DFT results

[GGA-PBEsol] alpha-SnS (Pnma), (010) surface, 6.0 Å film (remark: doubtful: it includes the strain energy of another functional's geometry): surface energy = 0.51 J/m2
[optB86b-vdW] Ta3Nb3Fe7 (R3m): computed band gap = 0.00 eV
[PW91] L12 PtNi₃(111) slab (Pm3̄m), d_slab = 4.2 Å: computed band gap = 0.00 eV
[HSE06@PBE] vacancy-ordered double perovskite rubidium hexabromostannate(111) slab (Fm3̄m), d_slab = 6.1 Å: ionization energy = 7.20 eV